Calculated properties

When La on Hf's site next to a vacancy of O in monoclinic HfO2 in P21/c (charge 0, spin 1/2, on the O site with 3 Hf at a mean 2.08 Å, about C1 symmetry, nucleus: Hf with 6 O at 2.01 to 2.24 Å, 3.57 Å from the atom with the most spin) is calculated with HSE06 (remark: hardly checked against measurements for such a metal; the orbital term is left out, and may be large; the isotropic part lacks core polarization), the ¹⁷⁷Hf HFC principal value A$_{ii}$ (lowest in magnitude) is 95.6 MHz, the ¹⁷⁷Hf A-tensor eigenvalue of intermediate magnitude is 98.8 MHz and the largest-magnitude principal value of the ¹⁷⁷Hf hyperfine tensor is 136 MHz.